(101) face of alpha-cristobalite SiO$_2$ carrying 4.9 hydroxyls per square nanometre as single silanols, C atom (in C3H7Cl2Si; bonded to 3 H and C) of the adsorbed product of the step O-H* + Si(nPr)Cl3 → O-Si(nPr)Cl2* + HCl, surface coverage 0.61 nm⁻²
functional: r²SCAN ΔSCF on r²SCAN+rVV10 geometries
remark: its lab check passed, but had no case like this; the product may have lower forms
core-level C 1s binding energy (from the vacuum level of the adsorbate-free surface, calibrated to one measured line): 290.14 eV